Calculated properties

Sc₅SnBi₄ [No. 87]; BEEF-vdW; D(E) averaged from about 0.2 eV below to about 0.2 eV above EF 0.323 states/eV per atom